According to DFT-r2SCAN, a (110) slab of Rb2CdZn2O4 in C2/m, #12 (6.5 Å thick) has an electron affinity χ of 1.97 eV.

According to DFT-r2SCAN, S substituting for I in CsH2I in Pmmn (1 in 8) has an a-axis length of 5.427 angstrom, a cell parameter along the b axis of 5.616 angstrom, a c-axis lattice parameter of 8.152 angstrom, a mean dopant-site bond length (CN = 2) of 2.646 angstrom and a change in average atomic volume of -1.793 %.

At the DFT-PBEsol level, a neutral vacant N site (next to 2 Al) in InAl2N3 in Imm2, #44 (supercell of 54 atoms) shows a total spin magnetic moment of the cell of 0.926 μB and a maximum atom-resolved spin moment of 0.035 μB.

According to PET-OMat-S (machine-learned potential), Hf8C2N3 in C2/m, #12 has a mean atomic volume of 14.7 Å³ per atom.

According to optPBE-vdW, Na substituting for Ta in L12 TaCo3 in Pm-3m (1 in 8) has a ΔE_sub of 4.42 eV.

According to DFT (LDA), a (100) slab of Mg2MnSe3 in Imm2, #44 (6.3 Å thick) (remark: not the ground state) has an electron affinity χ of 4.57 eV.

At the r2SCAN-L level, a (110) slab of ordered Ga0.5In0.5As in Pmc2_1, #26 (10.7 Å thick) shows a valence band maximum below the vacuum level of 4.98 eV.

According to DFT-HSE06, a (110) slab of Sc4RhPd3 in P4/mmm, #123 (9.1 Å thick) (remark: doubtful: it includes the strain energy of another functional's geometry) has a surface energy per unit area of 1.28 J/m².

At the DFT-r2SCAN level, substitutional Se on the S site in 1T-TiS2 (1 out of 18) (remark: doubtful: it includes the strain energy of another functional's geometry) shows a ΔE_sub of 0.32 eV.

According to PET-MAD-S 1.6 (machine-learned potential), substitutional Ba on the La site in La4AgGa in P4/mcc, #124 (1 out of 16) (remark: doubtful: it relaxed to a cell whose proportions differ from the given one's by over 8%) has a ΔE_sub of 0.32 eV.

According to DFT-PBEsol, substitutional Ru on the Fe site in Mn3FeAl4 in P4/mmm, #123 (1 out of 4) has an a-axis length of 2.846 angstrom, a c-axis lattice parameter of 12.19 angstrom, a mean dopant-site bond length (CN = 8) of 2.485 angstrom and a change in average atomic volume of 1.034 %.

At the PBEsol+DMFT level, a (11-20) slab of Ni3Cu in R-3m, #166 (4.9 Å thick) shows a theoretical band gap Eg of 0.00 eV.

According to DFT-PBEsol, BaCuAs in I4_1md, #109 has a G_VRH of 35.24 GPa, an isotropic Young's modulus in the Voigt–Reuss–Hill (VRH) scheme of 88.02 GPa, a stiffness matrix element C11 of 103.2 GPa, a stiffness matrix element C12 of 31.54 GPa, a stiffness matrix element C13 of 34.04 GPa and a stiffness matrix element C33 of 122.4 GPa.

According to rVV10, AuCu2Zn in Pmm2, #25 has a N(E) within ~0.2 eV of EF of 0.279 states/eV per atom and an average band velocity magnitude at EF of 10.04 10⁵ m/s.

According to HSE06+D3(BJ), a nanosheet of ZnBi2F12 in P-1, #2 (1 layer thick) has a theoretical band gap Eg of 4.58 eV.

According to DFT-PBEsol, MgScGa in P-62m, #189 has a N(E) within ~0.2 eV of EF of 0.265 states/eV per atom, a G_VRH of 53.74 GPa, an isotropic Young's modulus in the Voigt–Reuss–Hill (VRH) scheme of 128.2 GPa, a stiffness matrix element C11 of 129.5 GPa, a stiffness matrix element C12 of 32.69 GPa and a stiffness matrix element C13 of 44.71 GPa.

According to DFT-HSE06, Ir3CuAl4 in P4/mmm, #123 has a theoretical band gap Eg of 0.00 eV.

At the HSE03 level, a (001) slab of RbTiSe2 in C2/c, #15 (11.0 Å thick) shows a magnetic moment per atom of 0.25 μB per atom.

According to DFT-HSE06, Ti2NbMo3N6 in R3, #146 has a N(E) within ~0.4 eV of EF of 0.273 states/eV per atom.

At the DFT-PBEsol level, a (010) slab of Sc6Sb5Te in C2/m, #12 (6.2 Å thick) shows a surface energy per unit area of 1.28 J/m².

According to DFT-r2SCAN, Si substituting for Ge in LaPd2GeSb in Cmme (1 in 6) has a N(E) within ~0.4 eV of EF of 0.409 states/eV per atom.

According to DFT-r2SCAN, a (001) slab of ScPd4As2 in P4_2/mnm, #136 (6.0 Å thick) has a N(E) within ~0.2 eV of EF of 0.588 states/eV per atom.

According to DFT-HSE06, N substituting for P in chalcopyrite CdGeP2 in I-42d (1 in 16) has an a-axis length of 5.721 angstrom, a c-axis lattice parameter of 10.64 angstrom, a mean dopant-site bond length (CN = 4) of 2.150 angstrom and a change in average atomic volume of -3.231 %.

According to vdW-DF-cx, a (001) slab of Mn2VS4 in C2/m, #12 (10.4 Å thick) has a theoretical band gap Eg of 0.00 eV.

At the DFT-HSE06 level, a (111) slab of Cs2PoAt6 in Fm-3m, #225 (20.7 Å thick) shows an average nearest-neighbour interatomic distance of 3.348 angstrom, a height difference between the highest and lowest nuclei in the film of 17.76 angstrom and a minimum nearest-neighbour distance of 3.081 angstrom.

At the PBEsol+SOC level, the (110) surface of TiMnRuAl in F-43m (4.2 Å film) (remark: doubtful) shows a magnetic moment per atom of 0.65 μB per atom.

At the DFT-PBEsol level, substitutional Au on the Ni site in Mg2NiO4 in Imma, #74 (1 out of 8) (remark: doubtful: the moment doesn't fit the electron count, so bands are partly filled on this k-mesh) shows a total spin magnetic moment of the cell of 0.842 μB and a maximum atom-resolved spin moment of 0.205 μB.

According to DFT-r2SCAN, VW in Imma has a N(E) within ~0.2 eV of EF of 0.832 states/eV per atom and an average band velocity magnitude at EF of 4.661 10⁵ m/s.

According to DFT-r2SCAN, Mg2Y4MnCrB2 in I4/mmm, #139 has a bulk modulus K of 66 GPa.

At the DFT-PBEsol level, a (110) slab of Nb2Au3 in I4/mmm, #139 (8.1 Å thick) shows a surface energy per unit area of 1.88 J/m².

At the DFT-r2SCAN level, a (110) slab of Zr5In3 in Fmmm, #69 (7.6 Å thick) shows an average nearest-neighbour interatomic distance of 3.049 angstrom, a height difference between the highest and lowest nuclei in the film of 5.392 angstrom and a minimum nearest-neighbour distance of 3.003 angstrom.

According to DFT-PBEsol, a (311) slab of CrIr3 in Pm-3m, #221 (3.4 Å thick) has a vacuum work function of 4.92 eV.